First-principles data

DFT (PBEsol) predicts that monoclinic Pt3FeV2Ti6N3 (C2/m, monoclinic) (remark: doubtful: it relaxed to a cell whose proportions differ from the given one's by over 8%) has a formation energy of -1.1 eV per atom. r²SCAN+SOC predicts that substitutional gallium on the indium site (4-fold site) in orthorhombic InBr2 (Pnna, orthorhombic) (on 1 of 16 sublattice sites) (remark: doubtful: it includes the strain energy of another functional's geometry) has a substitution energy of 0.0 eV. HSE06 hybrid DFT predicts that the neutral sulfur self-interstitial in orthorhombic In2STe2 (Fdd2, orthorhombic) (30-atom host supercell) has a calculated widest gap near the Fermi level of 1.893 eV and a calculated gap between filled and empty levels of 1.893 eV. r2SCAN meta-GGA predicts that cubic FeMn7 (Fm-3m, cubic) has a density of states within about 0.4 eV of the Fermi level of 0.780 states/eV per atom, a spin polarisation near the Fermi level of -56.94 % and a largest spin moment on one atom of 3.805 μB. DFT (PBEsol) predicts that the (100) face of tetragonal Cu8Pd (I4/mmm, tetragonal) (3.8 Å thick film) has a density of states within about 0.2 eV of the Fermi level of 0.347 states/eV per atom. HSE06 hybrid DFT predicts that triclinic PtPd3K4Rb2Cs2Te8 (P1, triclinic) has a calculated band gap of 1.2 eV. r²SCAN+D3(BJ)-ATM gives substitutional phosphorus on the selenium site (site 3 of 4) in trigonal In8Te3Se4S (P3m1, trigonal) (on 1 of 12 sublattice sites) (remark: doubtful: the moment doesn't fit the electron count, so bands are partly filled on this k-mesh) a calculated widest gap near the Fermi level of 0.484 eV and a calculated gap between filled and empty levels of 0.000 eV. r2SCAN meta-GGA gives the (100) surface of rutile VO2 (P42/mnm) (11.3 Å film) a work function of 6.0 eV. In the lab, VO2 (P21/c) shows a work function of 4.81 eV. MACE-MPA-0 (machine-learned potential) gives monoclinic ZrTe3 (P21/m, monoclinic) (remark: doubtful: it includes the strain energy of another functional's geometry) a formation energy of -0.7 eV per atom. r2SCAN meta-GGA gives substitutional nickel on the chromium site in tetragonal CrNb2TaN2 (P4/nmm, tetragonal) (on 1 of 8 sublattice sites) a density of states within about 0.4 eV of the Fermi level of 0.550 states/eV per atom. r²SCAN+D3(BJ) gives substitutional hafnium on the scandium site in orthorhombic Pt5Sc2Ge (Pbam, orthorhombic) (on 1 of 8 sublattice sites) a density of states within about 0.4 eV of the Fermi level of 0.542 states/eV per atom. PET-MAD-S 1.6 (machine-learned potential) predicts that Al substituting for Sn in Ag2CuSnS4 (I-4) (1 in 4) has a substitution energy of -1.3 eV. SOGGA predicts that the (001) surface of BiAlO3 (Pcca) (19.6 Å film) has an electron affinity of 3.5 eV. r²SCAN+SOC predicts that the (11-20) surface of NaLuSe2 (R-3m) (8.0 Å film) has an electron affinity of 2.6 eV. HSE06 hybrid DFT gives Al substituting for Cd in CuCd2GaTe4 (I-42m) (1 in 8) a substitution energy of 1.0 eV. SevenNet-l3i5 (machine-learned potential) predicts that hexagonal SnAg (P63/mmc, hexagonal) has a volume of 24 Å³ per atom. r²SCAN+rVV10 gives the (100) face of tetragonal ZrNiGeAs (P4/nmm, tetragonal) (7.4 Å thick film) a work function of 4.5 eV. DFT (PBEsol) gives the (010) face of monoclinic InZnGeAs3 (Cm, monoclinic) (8.2 Å thick film) a surface energy of 0.6 J/m². MS-PBEl gives the (110) face of tetragonal ordered Hf0.5Zr1.5Pd (P4mm, tetragonal) (7.0 Å thick film) a density of states within about 0.2 eV of the Fermi level of 1.161 states/eV per atom. HSE06 hybrid DFT gives the (100) face of tetragonal Y2La2Ge2O (I4/mmm, tetragonal) (4.5 Å thick film) (remark: doubtful: it includes the strain energy of another functional's geometry) a surface energy of 0.9 J/m². DFT (PBEsol) gives a neutral N interstitial in RhCu7 (Fm-3m) (32-atom cell, Rh-rich) a formation energy of 1.4 eV. OFR2 gives substitutional cadmium on the gold site in monoclinic Au4Y (C2/m, monoclinic) (on 1 of 24 sublattice sites) a density of states within about 0.4 eV of the Fermi level of 0.264 states/eV per atom. HSE06 hybrid DFT gives monoclinic SrBa5S4O2 (C2/m, monoclinic) a volume of 28 Å³ per atom. WC gives V substituting for Co in B20 CoSi (P213) (1 in 16) (remark: doubtful: the moment doesn't fit the electron count, so bands are partly filled on this k-mesh) a net spin moment of the cell of 2.662 μB and a largest spin moment on one atom of 1.126 μB. HSE06 hybrid DFT gives a (11-20) film of BaLaPd2Ga2 (about 9 Å thick, with Sn for the outermost Ga) a work function of 3.5 eV. r²SCAN+SOC predicts that substitutional gallium on the indium site in cubic InCu2 (Fd-3m, cubic) (on 1 of 8 sublattice sites) (remark: doubtful) has a density of states within about 0.4 eV of the Fermi level of 0.268 states/eV per atom. r2SCAN meta-GGA gives the (11-20) face of hexagonal Sn2Pt4YCa (P-6m2, hexagonal) (9.0 Å thick film) a mean distance to the nearest neighbour of 2.750 Å, a distance between the film's outermost nuclei of 7.029 Å and a shortest distance between two atoms of 2.664 Å. r²SCAN+SOC gives substitutional nitrogen on the carbon site in hexagonal ZrHfCS (P-6m2, hexagonal) (on 1 of 8 sublattice sites) a density of states within about 0.4 eV of the Fermi level of 0.239 states/eV per atom. DFT (PBEsol) predicts that orthorhombic Zn5Ir6Ge (Cmmm, orthorhombic) has a density of states within about 0.4 eV of the Fermi level of 0.503 states/eV per atom, a shear modulus (Hill average) of 98.66 GPa, a Young's modulus (Hill average) of 260.5 GPa, a Poisson's ratio (Hill average) of 0.320, a longitudinal speed of sound in a polycrystal of 4.828 km/s and a transverse speed of sound in a polycrystal of 2.484 km/s. r2SCAN meta-GGA gives substitutional niobium on the zirconium site in trigonal Zn2Rh3Zr (P-3m1, trigonal) (on 1 of 6 sublattice sites) a density of states within about 0.4 eV of the Fermi level of 0.344 states/eV per atom. HSE03 gives tetragonal Ni2ScP2 (I4/mmm, tetragonal) a density of states within about 0.2 eV of the Fermi level of 0.222 states/eV per atom. HSE06 hybrid DFT predicts that a neutral tin vacancy defect in tetragonal SnHgCuAgTe4 (I-4, tetragonal) (32-atom host supercell) (remark: doubtful: the moment doesn't fit the electron count, so bands are partly filled on this k-mesh) has a calculated gap between filled and empty levels of 0.000 eV, a net spin moment of the cell of 0.750 μB and a largest spin moment on one atom of 0.091 μB.